First-principles data

DFT (PBEsol) run on hexagonal TiNbAl in P6₃/mmc finished: E_form = -0.33 eV/atom
r2SCAN meta-GGA run on trigonal Ta₃Ti₂Ru₇ in P-3m1 finished: E_form = -0.20 eV/atom
PET-OMat-S+D3(BJ) (machine-learned potential) run on hexagonal Ga2S3 in P61 finished: E_form = -0.77 eV/atom; vs experimental value: Ga2S3 (Cc): formation enthalpy -122.8 kcal/mol (298 K)
MACE-MPA-0 (machine-learned potential) run on hexagonal HfTiGe in P-62m finished: E_form = -0.69 eV/atom
r2SCAN meta-GGA run on Na2LaYTe3S in Pm finished: E_form = -1.72 eV/atom
PET-OMAD-S (machine-learned potential) run on tetragonal ZrTa₂Nb₃ in P4/mmm finished: E_form = 0.04 eV/atom
HSE06 hybrid DFT run on tetragonal BaAu₂GaGe in P4/nmm (remark: doubtful: it includes the strain energy of another functional's geometry) finished: E_form = -0.54 eV/atom
BEEF-vdW run on monoclinic TaNb₆Ru₇ in C2/m (remark: doubtful: it includes the strain energy of another functional's geometry) finished: E_form = -0.30 eV/atom
AM05 run on tetragonal Mg₆AuGa in I4/mmm (remark: doubtful: it includes the strain energy of another functional's geometry) finished: E_form = -0.17 eV/atom
r2SCAN meta-GGA run on orthorhombic BaCaSnAs₂ in Cmc2₁ finished: E_form = -1.04 eV/atom
PET-MAD-S 1.6 (machine-learned potential) run on hexagonal SrCu₃ in P6₃/mmc finished: E_form = -0.07 eV/atom
PET-OMat-S (machine-learned potential) run on MgPb7Se8 in C2/m finished: E_form = -0.63 eV/atom